Computed values

When the gas-phase ligand exchange Ti(N(CH3)2)2Cl2 + BH3 → TiH(N(CH3)2)2Cl + BH2Cl is calculated with ωB97X-D3(BJ), the distance between the newly bonded Ti and H atoms in the first product is 1.70 Å, the MBO(Ti–H) for the new bond in the first product is 0.93 and the Hirshfeld charge of Ti in the first product is 0.43 e.